Calculated properties

interstitial H at the Σ5 (310)[001] symmetric tilt grain boundary in bcc Mo, 1 H/(0.31 nm² GB), tension ⊥ GB, T = 0 K, fixed lateral cell, 52-site bicrystal, min. width 5.2 Å, GB–GB distance 13 Å, ε vs. clean bicrystal length, tension > 0
functional: RPBE
remark: not fully relaxed
normal stress σ at a strain of 12%: 12.6 GPa

B interstitial at the Σ3 [1-10](111) symmetrical tilt boundary of bcc W, 1 B/(0.17 nm² GB), tension ⊥ GB, T = 0 K, fixed lateral cell, 30-site bicrystal, min. width 4.5 Å, GB–GB distance 14 Å, ε vs. clean bicrystal length, tension > 0
functional: r2SCAN
remark: not fully relaxed
normal stress σ at a strain of 23.25%: 31.1 GPa
normal stress σ at a strain of 24%: 29.9 GPa

Bi substituting for Cu at the Σ5 (310)[001] symmetric tilt grain boundary in fcc Cu, one Bi atom per 0.20 nm² of boundary, pulled along its normal at 0 K with the lateral lattice held, 40-site bicrystal 3.6 Å across at its narrowest with boundaries 12 Å apart, strain counted from the clean bicrystal's length, tension positive
functional: PBEsol
normal stress σ at a strain of 0%: -8.3 GPa
normal stress σ at a strain of 3%: -2.3 GPa
normal stress σ at a strain of 6%: 2.7 GPa
normal stress σ at a strain of 9%: 6.6 GPa
normal stress σ at a strain of 12%: 9.6 GPa
normal stress σ at a strain of 15%: 11.9 GPa